Simulation summary

At the harmonic transition-state theory on RPBE//rev-vdW-DF2 level, the reaction Ir(hfac)* → Ir* + hfac* on Ir(211) (hfac: hexafluoroacetylacetonate) (remark: the barrier may be too low, as DFT didn't follow the whole path) shows a log10 kf(200 °C) in s⁻¹ of 5.6, a log10 kf(300 °C) in s⁻¹ of 6.9, a log10 kf(400 °C) in s⁻¹ of 7.8 and a base-10 logarithm of the per-site reverse rate constant in s⁻¹ at 300 °C and unit coverages of 5.4.
According to harmonic transition-state theory on r²SCAN+rVV10//rev-vdW-DF2, the step from cyclo[C(CHC)CHCHCHCHCH]* and O* (initial state) to cyclo[C(CC)CHCHCHCHCH]* and OH* (final state) on the Ru(10-15) facet (remark: the same calculation in rev-vdW-DF2 missed its lab check on barriers) has a base-10 logarithm of the per-site forward rate constant in s⁻¹ at 200 °C and unit coverages of -4.3, a base-10 logarithm of the per-site forward rate constant in s⁻¹ at 300 °C and unit coverages of -1.2, a base-10 logarithm of the per-site forward rate constant in s⁻¹ at 400 °C and unit coverages of 1.0 and a base-10 logarithm of the per-site reverse rate constant in s⁻¹ at 300 °C and unit coverages of 1.3.
According to harmonic transition-state theory on r²SCAN+rVV10//rev-vdW-DF2, detachment of CH2CHCH2 from surface-bound Rh(CH2CHCH2), with both CH2CHCH2 and Rh staying adsorbed, on Rh(211) (remark: the same calculation in rev-vdW-DF2 missed its lab check on barriers; no saddle was found on the path; the slab's lower magnetic state isn't used) has a log10 kf(200 °C) in s⁻¹ of 12.2, a log10 kf(300 °C) in s⁻¹ of 12.5, a log10 kf(400 °C) in s⁻¹ of 12.7 and a base-10 logarithm of the per-site reverse rate constant in s⁻¹ at 300 °C and unit coverages of 11.5.
At the harmonic transition-state theory on optB88-vdW//rev-vdW-DF2 level, the reaction MoO2Cl2* → MoOCl2* + O* on Mo(110) precovered with 8.0 Cl per nm² (1.12 nm² cell) (remark: the same calculation in rev-vdW-DF2 missed its lab check on clean surfaces' barriers; the layer rearranges into a higher form than its reference, and a lower one may exist; the saddle has no imaginary mode on a rigid slab; may be too fast, as any rise to the separated fragments isn't counted) shows a log10 kf(200 °C) in s⁻¹ of 5.1, a log10 kf(300 °C) in s⁻¹ of 6.4 and a log10 kf(400 °C) in s⁻¹ of 7.3.
According to harmonic transition-state theory on rev-vdW-DF2, the reaction cyclo[CH2CHCHCHCHCH]* → C6H6* + H* on Si-terminated Mo3Si(110) (remark: this method missed its lab check on barriers) has a log10 kf(200 °C) in s⁻¹ of 3.5, a log10 kf(300 °C) in s⁻¹ of 5.5, a log10 kf(400 °C) in s⁻¹ of 6.9 and a base-10 logarithm of the per-site reverse rate constant in s⁻¹ at 300 °C and unit coverages of 6.2.
According to harmonic transition-state theory on r²SCAN+rVV10//rev-vdW-DF2, the splitting of surface-bound SiCl3 into surface-bound SiCl2 and one chlorine adatom on the molybdenum/silicon-terminated (110) face of tetragonal MoSi2 (remark: the same calculation in rev-vdW-DF2 missed its lab check on barriers) has a log10 kf(200 °C) in s⁻¹ of 13.0, a log10 kf(300 °C) in s⁻¹ of 13.0, a log10 kf(400 °C) in s⁻¹ of 13.0 and a base-10 logarithm of the per-site reverse rate constant in s⁻¹ at 300 °C and unit coverages of 11.3.